Simulation summary

Calculations on the band of the rock of CH3 bonded to C (mixed with the skeletal bend at O bonded to two Al and C; skeletal bend at Al bonded to C and three O; the 5th highest in wavenumber of 5 such; 3 modes per cell) at the reacting site after the step O-SiMe3* + [AlMe2(OiPr)]2 → O-Al2Me3(OiPr)2* + SiMe4 (earlier: SiMe3(NMe2) binds at O-H and loses NMe2 as HNMe2) on α-cristobalite SiO2(101) with 4.9 single silanols per nm² (1.6 nm² cell) with rev-vdW-DF2 (remark: not checked against measurements; the product may have lower forms; less sure, as it couples to atoms that were held) yield an out-of-plane IR intensity per cell of 14 km/mol.
With r²SCAN+rVV10, we obtain for the band of the bend of SiH bonded to three Si (mixed with the bend of H bonded to Ge and Si; 2 modes per cell) at the reacting site after the step GeH3* → GeH* + H2(g) (at two bonded surface atoms (Si-GeH3 and Si-H)) on Si(110) covered with hydrogen except at the reacting site (in-plane cell area of 1.3 nm²) (remark: not checked against measurements; the product may have lower forms) an out-of-plane IR intensity per cell of 1.2 km/mol.